DFT results

When Cl on O's site next to Mg on Zr's site in monoclinic ZrO2 in P21/c (charge +3, on the O site with 3 Zr at 2.05 to 2.16 Å) is calculated with r2SCAN meta-GGA, the Bader charge of O (one atom 4.0 Å from the defect's centre) is -1.31 e, the Bader charge of O (mean over 2 atoms 4.1 Å from the defect's centre) is -1.34 e and the Bader charge of O (one atom 5.4 Å from the defect's centre) is -1.33 e.
When a surface O atom (bonded to O and 5 La; 3.5 Å below the adsorbate-free surface's top heavy atom) beside reacted ClF3 (split into ClF2 (on La) and F (on La)) on hydroxylated (0001) slab of hexagonal La2O3 (OH coverage: 10.0 nm⁻²) (coverage 0.83 per nm²) is calculated with r2SCAN on r2SCAN+rVV10 geometries (remark: one of several forms of this termination; the surface is metastable, as it has a lower form; other products may be lower), the Bader charge of O (ground state) is -0.78 e.